Simulation summary

amorphous Ga-Zn-O with Ga:Zn = 1:1, O atom (bonded to 1 Ga and 3 Zn at 1.91 to 2.04 Å), sample 3, generated by quenching, no defect introduced
functional: DFT-r2SCAN
remark: such values missed their lab check; a learned potential made the glass
electric quadrupole coupling constant C_Q of the O-17 nucleus: -1.98 MHz
electric-field-gradient (EFG) asymmetry η: 0.88

non-crystalline In–Ga–Zn oxide with [In]:[Ga]:[Zn] = 2:3:1, O atom (bonded to 1 In and 2 Ga; 2.54 Å from the defect) at interstitial H (charge -1; as a hydroxyl; nearest metals Ga at 2.5 Å, In at 2.7 Å, Ga at 2.9 Å, In at 2.9 Å and Ga at 3.1 Å)
functional: HSE06 on r²SCAN geometries
remark: such values missed their lab check; a learned potential made the glass; metals trap two of the electrons, and in HSE06 such forms are almost never as stable as charge +1
electric quadrupole coupling constant C_Q of the O-17 nucleus: 4.47 MHz

amorphous In-Zn-O with In:Zn = 5:1, O atom (bonded to 4 In at 2.08 to 2.47 Å), sample 6, generated by quenching, no defect introduced
functional: HSE06 on r²SCAN geometries
remark: such values missed their lab check; a learned potential made the glass
electric quadrupole coupling constant C_Q of the O-17 nucleus: -3.54 MHz

non-crystalline In–Ga–Zn oxide with [In]:[Ga]:[Zn] = 10:1:1, O atom (bonded to 1 In, 1 Ga and 1 Zn; 3.82 Å from the defect) at an O vacancy with one H 2.3 Å away (charge -1; as H on metal; the missing O was bonded to 3 In; the metals nearest to the vacant site are In at 1.5 Å, In at 1.9 Å, In at 2.3 Å, In at 3.1 Å and In at 3.5 Å)
functional: LAK on r²SCAN geometries
remark: such values missed their lab check; a learned potential made the glass; it may ionize in a larger cell; metals trap two of the electrons, and in HSE06 such forms are almost never as stable as charge +1
electric quadrupole coupling constant C_Q of the O-17 nucleus: 4.72 MHz

amorphous In-Ga-Zn oxide (In:Ga:Zn = 4:1:1), O atom (bonded to 1 In, 1 Ga and 1 Zn; 3.58 Å from the defect) at an O vacancy holding one H (charge +1; as H on metal; the missing O was bonded to 2 In, 1 Ga and 1 Zn; nearest metals Ga at 1.9 Å, In at 2.3 Å, Zn at 2.5 Å, In at 2.7 Å and In at 3.9 Å)
functional: LAK on r²SCAN geometries
remark: such values missed their lab check; a learned potential made the glass
electric quadrupole coupling constant C_Q of the O-17 nucleus: 4.49 MHz

amorphous In-Ga-O with In:Ga = 1:2, O atom (bonded to 3 Ga; 2.76 Å from the defect) at an O vacancy holding one H (charge -1; as H on metal; the missing O was bonded to 2 In and 2 Ga; nearest metals In at 1.8 Å, Ga at 2.0 Å, In at 2.1 Å, Ga at 2.5 Å and Ga at 3.7 Å)
functional: DFT-r2SCAN
remark: such values missed their lab check; a learned potential made the glass; metals trap two of the electrons, and in HSE06 such forms are almost never as stable as charge +1
electric quadrupole coupling constant C_Q of the O-17 nucleus: 3.71 MHz
electric-field-gradient (EFG) asymmetry η: 0.85

amorphous Ga-Zn-O with Ga:Zn = 2:1, O atom (bonded to 3 Ga; 2.49 Å from the defect) at an O vacancy with one H 2.0 Å away (charge -1; as H on metal; the missing O was bonded to 2 Ga and 2 Zn; the metals nearest to the vacant site are Ga at 1.5 Å, Zn at 1.6 Å, Ga at 2.0 Å, Zn at 2.7 Å and Zn at 2.8 Å)
functional: LAK on r²SCAN geometries
remark: such values missed their lab check; a learned potential made the glass; metals trap two of the electrons; the sign means little, as η is near 1
electric quadrupole coupling constant C_Q of the O-17 nucleus: -5.80 MHz

amorphous In-Zn-O with In:Zn = 1:1, O atom (bonded to 1 In and 2 Zn; 3.67 Å from the defect) at an O vacancy with one H 2.2 Å away (charge -1; as H on metal; the missing O was bonded to 2 In and 1 Zn; the metals nearest to the vacant site are Zn at 1.7 Å, In at 1.7 Å, In at 1.9 Å, Zn at 3.1 Å and Zn at 3.5 Å)
functional: DFT-r2SCAN
remark: such values missed their lab check; a learned potential made the glass; it may ionize in a larger cell; metals trap two of the electrons, and in HSE06 such forms are almost never as stable as charge +1
electric quadrupole coupling constant C_Q of the O-17 nucleus: 3.92 MHz
electric-field-gradient (EFG) asymmetry η: 0.69

amorphous In-Ga-Zn oxide (In:Ga:Zn = 1:4:1), O atom (bonded to 1 In, 1 Ga and 2 Zn; 3.69 Å from the defect) at interstitial H (charge -1; as H on metal; nearest metals Ga at 1.7 Å, Ga at 1.8 Å, Ga at 2.7 Å, Ga at 2.9 Å and Zn at 3.2 Å)
functional: HSE06 on r²SCAN geometries
remark: such values missed their lab check; a learned potential made the glass; usually not the lowest form at this charge
electric quadrupole coupling constant C_Q of the O-17 nucleus: 3.17 MHz

amorphous In-Ga-O with In:Ga = 2:1, O atom (bonded to 1 In and 2 Ga at 1.87 to 2.37 Å), sample 5, generated by quenching, no defect introduced
functional: HSE06 on r²SCAN geometries
remark: such values missed their lab check; a learned potential made the glass
electric quadrupole coupling constant C_Q of the O-17 nucleus: 6.13 MHz

amorphous In-Ga-O with In:Ga = 3:1, O atom (bonded to 3 In and 1 Ga; 2.85 Å from the defect) at an O vacancy holding one H (charge -1; as H on metal; the missing O was bonded to 3 In and 1 Ga; nearest metals Ga at 1.7 Å, In at 1.9 Å, In at 2.4 Å, In at 2.5 Å and In at 3.6 Å)
functional: LAK on r²SCAN geometries
remark: such values missed their lab check; a learned potential made the glass; it may ionize in a larger cell; metals trap two of the electrons, and in HSE06 such forms are almost never as stable as charge +1; the sign means little, as η is near 1
electric quadrupole coupling constant C_Q of the O-17 nucleus: -2.46 MHz

amorphous In-Ga-O with In:Ga = 1:5, O atom (bonded to 1 In and 2 Ga at 1.87 to 2.08 Å), sample 6, generated by quenching, no defect introduced
functional: DFT-r2SCAN
remark: such values missed their lab check; a learned potential made the glass
electric quadrupole coupling constant C_Q of the O-17 nucleus: 4.73 MHz
electric-field-gradient (EFG) asymmetry η: 0.54

amorphous In-Ga-Zn oxide (In:Ga:Zn = 3:1:1), O atom (bonded to 1 In and 2 Ga at 1.82 to 2.25 Å), defect-free, quenched sample 7
functional: HSE06 on r²SCAN geometries
remark: such values missed their lab check; a learned potential made the glass
electric quadrupole coupling constant C_Q of the O-17 nucleus: 4.10 MHz

amorphous In-Zn-O with In:Zn = 1:2, O atom (of a hydroxyl; neighbours In at 2.22 Å (which has 6 O), In at 2.26 Å (6 O), Zn at 2.29 Å (5 O); H at 0.973 Å; 0.97 Å from the defect) at interstitial H (charge +1; as a hydroxyl; nearest metals Zn at 2.3 Å, Zn at 2.5 Å, In at 2.7 Å, In at 2.7 Å and In at 2.7 Å)
functional: LAK on r²SCAN geometries
remark: such values missed their lab check; a learned potential made the glass
electric quadrupole coupling constant C_Q of the O-17 nucleus: -6.50 MHz
electric-field-gradient (EFG) asymmetry η: 0.66

amorphous Ga-Zn-O with Ga:Zn = 1:5, O atom (bonded to 1 Ga and 3 Zn; 3.53 Å from the defect) at interstitial H (charge +1; as a hydroxyl; nearest metals Zn at 2.3 Å, Zn at 2.3 Å, Zn at 2.5 Å, Zn at 2.6 Å and Zn at 2.6 Å)
functional: DFT-r2SCAN
remark: such values missed their lab check; a learned potential made the glass
electric quadrupole coupling constant C_Q of the O-17 nucleus: 3.43 MHz
electric-field-gradient (EFG) asymmetry η: 0.87

non-crystalline In–Ga–Zn oxide with [In]:[Ga]:[Zn] = 5:1:6, O atom (bonded to 2 In and 2 Zn at 2.05 to 2.24 Å), sample 7, generated by quenching, no defect introduced
functional: HSE06 on r²SCAN geometries
remark: such values missed their lab check; a learned potential made the glass
electric quadrupole coupling constant C_Q of the O-17 nucleus: 5.01 MHz

amorphous In-Zn-O with In:Zn = 2:1, O atom (bonded to 3 In at 2.05 to 2.14 Å), sample 5, generated by quenching, no defect introduced
functional: HSE06 on r²SCAN geometries
remark: such values missed their lab check; a learned potential made the glass
electric quadrupole coupling constant C_Q of the O-17 nucleus: 6.28 MHz

amorphous In-Zn oxide (In:Zn = 1:3), O atom (bonded to 1 In and 3 Zn; 3.75 Å from the defect) at interstitial H (charge -1; as a hydroxyl; nearest metals Zn at 2.2 Å, Zn at 2.4 Å, Zn at 2.5 Å, Zn at 2.5 Å and Zn at 2.6 Å)
functional: HSE06 on r²SCAN geometries
remark: such values missed their lab check; a learned potential made the glass; it may ionize in a larger cell; metals trap two of the electrons, and in HSE06 such forms are almost never as stable as charge +1
electric quadrupole coupling constant C_Q of the O-17 nucleus: 2.79 MHz

InGaZnO₄ (amorphous, low density, 5.24 g/cm³), O atom (bonded to 1 In and 3 Zn; 2.86 Å from the defect) at an O vacancy holding two H (charge 0; as two H on metals; the missing O was bonded to 1 In, 1 Ga and 1 Zn; nearest metals Ga at 1.7 Å, Zn at 2.0 Å, In at 2.6 Å, Zn at 3.0 Å and In at 3.6 Å)
functional: LAK on r²SCAN geometries
remark: such values missed their lab check; a learned potential made the glass; includes a lasting rearrangement of the glass
electric quadrupole coupling constant C_Q of the O-17 nucleus: 2.67 MHz

amorphous Ga-Zn oxide (Ga:Zn = 1:2), O atom (bonded to 1 Ga and 2 Zn at 1.81 to 1.93 Å), defect-free, quenched sample 5
functional: DFT-r2SCAN
remark: such values missed their lab check; a learned potential made the glass
electric quadrupole coupling constant C_Q of the O-17 nucleus: 4.12 MHz
electric-field-gradient (EFG) asymmetry η: 0.27

non-crystalline In–Ga–Zn oxide with [In]:[Ga]:[Zn] = 1:2:1, O atom (bonded to 3 In and 1 Ga; 3.16 Å from the defect) at interstitial H (charge +1; as a hydroxyl; nearest metals Zn at 2.3 Å, In at 2.4 Å, Ga at 2.6 Å, In at 2.6 Å and Ga at 2.8 Å)
functional: DFT-r2SCAN
remark: such values missed their lab check; a learned potential made the glass
electric quadrupole coupling constant C_Q of the O-17 nucleus: -2.15 MHz
electric-field-gradient (EFG) asymmetry η: 0.28

non-crystalline In–Ga–Zn oxide with [In]:[Ga]:[Zn] = 1:3:6, O atom (bonded to 1 Ga and 2 Zn; 3.81 Å from the defect) at an O vacancy holding one H (charge +1; as H on metal; the missing O was bonded to 2 Ga and 2 Zn; nearest metals Zn at 1.8 Å, Ga at 1.9 Å, Ga at 2.4 Å, Zn at 2.4 Å and Ga at 3.5 Å)
functional: DFT-r2SCAN
remark: such values missed their lab check; a learned potential made the glass
electric quadrupole coupling constant C_Q of the O-17 nucleus: 4.51 MHz
electric-field-gradient (EFG) asymmetry η: 0.81

amorphous In-Zn oxide (In:Zn = 1:5), O atom (bonded to 1 In and 3 Zn at 1.95 to 2.29 Å), defect-free, quenched sample 6
functional: DFT-r2SCAN
remark: such values missed their lab check; a learned potential made the glass
electric quadrupole coupling constant C_Q of the O-17 nucleus: -2.93 MHz
electric-field-gradient (EFG) asymmetry η: 0.23

amorphous Ga₂O₃ (a-Ga₂O₃), O atom (bonded to 3 Ga; 3.57 Å from the defect) at an O vacancy holding one H (charge -1; as H on metal; the missing O was bonded to 3 Ga; nearest metals Ga at 2.0 Å, Ga at 2.0 Å, Ga at 2.6 Å, Ga at 2.7 Å and Ga at 3.0 Å)
functional: HSE06 on r²SCAN geometries
remark: such values missed their lab check; a learned potential made the glass; metals trap two of the electrons
electric quadrupole coupling constant C_Q of the O-17 nucleus: 5.45 MHz